First-principles data

[DFT-HSE06] monoclinic Nb4Ru5Pt (C2/m): electronic density of states near the Fermi level (within about 0.2 eV) = 0.401 states/eV per atom
[AM05] cubic Zr6PdGa (Pm-3): electronic density of states near the Fermi level (within about 0.2 eV) = 1.147 states/eV per atom
[DFT (LDA)] monoclinic YGe2 (C2/m): electronic density of states near the Fermi level (within about 0.2 eV) = 0.447 states/eV per atom
[DFT-PBEsol] tetragonal Zr5WZn2 (I4/mmm), with the lattice vectors of Ti5WZn2: electronic density of states near the Fermi level (within about 0.2 eV) = 0.765 states/eV per atom, Voigt–Reuss–Hill shear modulus = 60.23 GPa, modulus of elasticity (Hill average) = 166.4 GPa, C11 = 376.2 GPa, C12 = 183.4 GPa, C13 = 200.6 GPa